DFT results

r2SCAN meta-GGA predicts that PdTi2S4 in No. 12 has a superconducting Tc (mu* = 0.10) of 0.11 K and a superconducting Tc (mu* = 0.16) of 0.00 K.